DFT results

crystal; symmetry; system; functional; remark; result
InAlTe3; P63/mmc; -; RPBE; doubtful; density of states N(E) averaged over approximately EF ± 0.2 eV 0.103 states/eV per atom
FeNiSbBr; P3m1; -; LAK; doubtful; "density of states N(E) averaged over approximately EF ± 0.2 eV 0.969 states/eV per atom; Fermi-surface average of vF 1.669 10⁵ m/s; spin polarization ratio near the Fermi energy -56.38 %; largest on-site spin moment 3.044 μ_B"
In2GaSb3; P3m1; -; DFT-PBE; -; density of states N(E) averaged over approximately EF ± 0.2 eV 0.029 states/eV per atom
beta′-NbRu; -; under 15 GPa pressure; vdW-DF-C09; doubtful: the average over energy may be far from the value at the Fermi level itself, and can even change the other way; density of states N(E) averaged over approximately EF ± 0.2 eV 1.101 states/eV per atom
AgCo2Ni; I4/mmm; -; DFT-PBE; -; "density of states N(E) averaged over approximately EF ± 0.2 eV 1.340 states/eV per atom; Fermi-surface average of vF 2.528 10⁵ m/s; spin polarization ratio near the Fermi energy -76.72 %; largest on-site spin moment 1.772 μ_B"
Pt2Si; P63/mmc; under 12 GPa pressure; DFT-PBE; -; density of states N(E) averaged over approximately EF ± 0.2 eV 0.424 states/eV per atom
TiW3CN3; P3m1; -; DFT-PBE; -; density of states N(E) averaged over approximately EF ± 0.2 eV 0.443 states/eV per atom
NiAs-type VS; P63/mmc; -; DFT (LDA); -; "density of states N(E) averaged over approximately EF ± 0.2 eV 0.778 states/eV per atom; Fermi-surface average of vF 3.447 10⁵ m/s"